Calculated properties

Task: estimate the r2SCAN with semicore states result for a Ga atom (bonded to 4 O at 1.81 to 1.88 Å) (the 2nd highest in coupling of 4 such) in amorphous InGaZnO4 with a low mass density of 5.24 g cm⁻³ (defect-free quenched configuration #3) (remark: such values missed their lab check; a learned potential made the glass).
Answer: quadrupole coupling C_Q of ⁷¹Ga -9.9 MHz